Computed values

PBEsol+DMFT predicts that VWS3Se in P3m1, #156 (under biaxial strain of +0.5% in the (0001) plane) has a largest lasting magnetic moment of any d shell in the paramagnetic regime of 0.524 μB, a largest unscreened (instantaneous) d-shell local moment of 1.825 μB and a m*/m_band of 1.506. PBEsol+DMFT predicts that Co2Ni2GaHg3 in Fmmm has a largest lasting magnetic moment of any d shell in the paramagnetic regime of 0.593 μB, a largest unscreened (instantaneous) d-shell local moment of 1.494 μB and a m*/m_band of 1.899.